{"formula": "SrAgCu", "case": "(11-20) film, about 11 Å thick", "xc": "DFT-PBEsol", "theoretical energy band gap [eV]": 0.00}